Task: estimate the r2SCAN result for AlGa2V6 in P-1, No. 2.
Answer: vanadium 3d occupation number per atom 4.0, mean energy of the filled vanadium 3d states measured from the Fermi level -1.37 eV, gallium 4s occupation number per atom 1.1, mean energy of the filled gallium 4s states measured from the Fermi level -7.18 eV, gallium 4p occupation number per atom 2.5 and mean energy of the filled gallium 4p states measured from the Fermi level -3.44 eV

Q: What does r2SCAN+U give for V3CrZn2O8 in R-3, No. 148?
A: The oxygen 2p occupation number per atom is 5.1 and the occupied O 2p band center relative to the valence band maximum is -4.71 eV.

Task: estimate the r2SCAN+U result for FeAs2O7 in C2.
Answer: iron 3d occupation number per atom 5.6, mean energy of the filled iron 3d states measured from the Fermi level -5.87 eV, arsenic 4s occupation number per atom 0.5, mean energy of the filled arsenic 4s states measured from the Fermi level -9.15 eV, arsenic 4p occupation number per atom 1.2 and mean energy of the filled arsenic 4p states measured from the Fermi level -5.11 eV

Q: What does r2SCAN give for Zn3Ir2Ti3 in P-62m, No. 189?
A: The titanium 3d occupation number per atom is 3.0, the mean energy of the filled titanium 3d states measured from the Fermi level is -2.25 eV, the iridium 5d occupation number per atom is 8.0, the mean energy of the filled iridium 5d states measured from the Fermi level is -3.58 eV, the zinc 3d occupation number per atom is 10 and the mean energy of the filled zinc 3d states measured from the Fermi level is -7.32 eV.